Calculated properties

r2SCAN meta-GGA run on AgCuIn2Sn2S8 [Imm2, #44] finished: conduction-band effective mass = 0.21 mₑ
r2SCAN meta-GGA run on RaWO4 [I4_1/a, #88] finished: conduction-band effective mass = 2.20 mₑ
r2SCAN+U+rVV10 run on MnGa2I2Cl6 [C2/m, #12] finished: conduction-band effective mass = 0.61 mₑ
r2SCAN+U+rVV10 run on rubidium manganese bromide [P6_3/mmc, #194] finished: conduction-band effective mass = 3.40 mₑ